First-principles data

SG4 predicts that the (010) surface of Ag2AsSe3 (space group Imm2) (12.0 Å film) (remark: doubtful) has a workfunction of 5.10 eV.
DFT (LDA) predicts that a (010)-oriented surface of Ag3GaAl2 (space group Pmmn) (slab thickness = 8.7 Å) has a workfunction of 4.46 eV.
vdW-DF-cx predicts that a (001)-oriented surface of Ni6AuZn5 (space group P2/m) (slab thickness = 18.7 Å) (remark: doubtful: the cell's symmetry or starting geometry may have kept it from a lower structure) has a workfunction of 4.72 eV.
TM predicts that a sheet of NbW4S5Se5 (space group Cm) (2 layers) (remark: doubtful) has a workfunction of 5.54 eV.
DFT-PBEsol gives a (010)-oriented surface of Pd4Au7 (space group P-1) (slab thickness = 9.7 Å) a workfunction of 5.23 eV.
vdW-DF3-opt2 gives a (001)-oriented surface of Ca4PtAu (space group C2/c) (slab thickness = 10.9 Å) a workfunction of 3.13 eV.
DFT-HSE06 gives a (100)-oriented surface of Cu7GaSi2 (space group I4/mmm) (slab thickness = 7.9 Å) (remark: doubtful) a workfunction of 4.69 eV.
GAM gives an ultrathin sheet of HfTaSe2Te2 (space group Cm) (3 monolayers) (remark: doubtful) a workfunction of 4.22 eV.
HISS gives the (010) surface of Nb3Mo2Ru (space group Cmmm) (6.7 Å film) a workfunction of 4.68 eV.
DFT-HSE06 predicts that a (110)-oriented surface of SrCaPtAu (space group F-43m) (slab thickness = 7.6 Å) has a workfunction of 2.78 eV.
DFT-r2SCAN gives a (001)-oriented surface of HfNi4P2 (space group P42/mnm) (slab thickness = 7.1 Å) a workfunction of 4.61 eV.
DFT-PBEsol predicts that a (100) film of LaPtAuAl2 (about 9 Å thick (on the ordered crystal's own axes), with Cd for the outermost Al) has a workfunction of 3.90 eV.
rMGGAC predicts that a (101)-oriented surface of RuAl2 (space group I4/mmm) (slab thickness = 5.9 Å) has a workfunction of 4.42 eV.
r²SCAN+D3(BJ) gives a (110)-oriented surface of Y5PdCu4 (space group P4/mmm) (slab thickness = 9.7 Å) a workfunction of 3.23 eV.
DFT-HSE06 predicts that the (100) surface of PtPd3 (space group I4/mmm) (5.8 Å film) has a workfunction of 5.34 eV.
DFT-PBEsol gives a (10-10)-oriented slab of Ti3Ni3GeSi2 (≈10-Å-thick layer with the outermost Si substituted by V, indices in the ordered crystal's lattice basis) a workfunction of 3.58 eV.